First-principles data

When O3PbZr (P4mm, tetragonal) is calculated with LDA (remark: doubtful: it includes the strain energy of another functional's geometry), the formation energy from the elements is -2.85 eV per atom.

We ran r2SCAN on Ni4ZnZr (F-43m, cubic) (remark: doubtful: it includes the strain energy of another functional's geometry) and found that its formation energy from the elements is -0.41 eV per atom.